Computed values

Os₃Ru₃W₂ in Pm by r2SCAN -> permittivity at 633 nm (ε1) 8.8, permittivity at 633 nm (ε2) 25
SnZnPd₄Sc₂ in R3̄m by r2SCAN -> permittivity at 633 nm (ε1) -4.3, permittivity at 633 nm (ε2) 6.8
Ag₃SbSe₄ in I4̄2m by r2SCAN+rVV10 -> permittivity at 633 nm (ε1) 6.7, permittivity at 633 nm (ε2) 2.8
Ga₄Ir₃MgSr₂ in P4̄m2 by r2SCAN -> permittivity at 633 nm (ε1) -5.9, permittivity at 633 nm (ε2) 17
Ga₂ZnRh₄Y in P4/mmm by r2SCAN -> permittivity at 633 nm (ε1) 7.7, permittivity at 633 nm (ε2) 20
Ga₇Zn₅Ca in Imm2 by r2SCAN -> permittivity at 633 nm (ε1) -35, permittivity at 633 nm (ε2) 30
Zn₃Lu in Pnma by r2SCAN -> permittivity at 633 nm (ε1) -5.5, permittivity at 633 nm (ε2) 21
Sc₄GaCBi in Cmcm by r2SCAN -> permittivity at 633 nm (ε1) 2.7, permittivity at 633 nm (ε2) 14
Ir₅WTi₄ in P4/mmm by r2SCAN -> permittivity at 633 nm (ε1) 20, permittivity at 633 nm (ε2) 29
CuCoTiHf in F4̄3m by r2SCAN -> permittivity at 633 nm (ε1) 0.05, permittivity at 633 nm (ε2) 13
Eu3Ga8 in Immm by r2SCAN -> permittivity at 633 nm (ε1) 3.5, permittivity at 633 nm (ε2) 24
Au₁₂Ge in Im3̄ by r2SCAN -> permittivity at 633 nm (ε1) -10, permittivity at 633 nm (ε2) 15
Au4Al in Cmmm by r2SCAN -> permittivity at 633 nm (ε1) -18, permittivity at 633 nm (ε2) 11
AuNiLa₂ in Pmc2₁ by r2SCAN -> permittivity at 633 nm (ε1) -6.6, permittivity at 633 nm (ε2) 19
SrYIn2 in P4/mmm by r2SCAN -> permittivity at 633 nm (ε1) -4.3, permittivity at 633 nm (ε2) 25
BaAu3Sb in Cmcm by r2SCAN+rVV10 -> permittivity at 633 nm (ε1) -0.88, permittivity at 633 nm (ε2) 17